Within r²SCAN, a 2D sheet of InGa5Te6 (biaxially strained in plane by -1.2%) is found to have a hole effective mass (harmonic mean over directions) of 0.379 m_e, an energy relative to the unstrained structure of 2.482 meV atom⁻¹ and an avg. in-plane σ2D (tension > 0) of -0.744 N/m.
matlockite-type SrFCl (P4/nmm) was studied in DFT-LDA, where its hole effective mass (harmonic mean over directions) equals 1.315 m_e.
Ba3HfSn2O9 (Pmmm) (on the lattice of Ba3HfTi2O9) was studied in GGA-PBE (remark: doubtful), where its hole effective mass (harmonic mean over directions) equals 1.222 m_e.
ordered Ga0.5Al1.5O3 (Cm) (uniaxial ε_[001] = +1.6%, ε⊥ = 0) was studied in GGA-PBE, where its hole effective mass (harmonic mean over directions) equals 3.476 m_e.
ordered AlIn0.5Ga0.5O3 (P-3m1) (+0.75% [0001] uniaxial strain) was studied in DFT-LDA, where its hole effective mass (harmonic mean over directions) equals 1.496 m_e, its energy relative to the unstrained structure equals 0.460 meV atom⁻¹ and its uniaxial stress (+ tensile, − compressive) equals 2.237 GPa.
Ba3ZrSn2O9 (P4/mmm) was studied in GGA-PBEsol, where its hole effective mass (harmonic mean over directions) equals 1.287 m_e.
Within GGA-PBEsol, sodium tellurate(IV) (Pma2) (-0.75% [100] uniaxial strain) is found to have a hole effective mass (harmonic mean over directions) of 1.821 m_e, an energy relative to the unstrained structure of 0.236 meV atom⁻¹ and a uniaxial stress (+ tensile, − compressive) of -0.670 GPa.
ordered W0.5Mo0.5SSe (P3m1) (under an applied pressure of 0.5 GPa) was studied in GGA-PBE, where its hole effective mass (harmonic mean over directions) equals 0.782 m_e.